Within r²SCAN+D4, tetragonal SrAgO2 (P4/mmm) (uniaxially strained by +1.6% along [001]) is found to have an electronic density of states near the Fermi level (within about 0.2 eV) of 0.149 states/eV per atom, an energy difference ΔE with respect to the unstrained lattice of 1.609 meV/atom and a σ_uniaxial (tensile > 0) of 2.165 GPa. orthorhombic HfGe3Zr4N2 (Fmmm) was studied in GGA-PBEsol, where its bulk modulus K equals 118 GPa. Within HISS, orthorhombic SrCaZnTe3 (Cmcm) is found to have a computed band gap of 2.58 eV. Within r²SCAN, rhombohedral Mg2SeTe (R-3m) (remark: without LO-TO splitting) is found to have a highest Γ-point phonon frequency of 308 cm-1.